First-principles data

With HSE06 ΔSCF, we obtain for a Si atom (bonded to 1 F at 1.62 Å and 3 Si at 2.34 to 2.46 Å; bonded to the added F; 1.2 Å into the Si from the interface) at an O vacancy with added 2 F (charge 0; 1.5 Å into the amorphous Si4O5N2 from the interface) in a stack of Si$_4$O$_5$N$_2$ on (001) silicon (remark: atoms' shifts narrowly missed their lab check; one small model of the interface; the frozen core made Si's shifts 12% too large in test molecules) a ΔBE (Si 2p, same atom, with defect minus without) of 0.16 eV.

Calculations on the Ca-Ca pair (Ca$_{\mathrm{Al}}$–Ca$_{\mathrm{Al}}$) in AlN (aluminum nitride) (charge 0, spin 1, about C1 symmetry, nucleus: Al with 4 N at 1.85 to 1.90 Å, 3.45 Å from the atom with the most spin) with r2SCAN on HSE06 geometries (remark: the isotropic part lacks core polarization) yield a ²⁷Al isotropic hyperfine coupling constant of -14.0 MHz and a b(²⁷Al) = (A$_∥$ − A$_{iso}$)/2 of 0.27 MHz.